Simulation summary

* orthorhombic ordered Hf0.25Zr0.75O2 [C222], +2.25% biaxial strain parallel to (001), zero out-of-plane strain: HSE06 hybrid DFT calculated energy gap 5.5 eV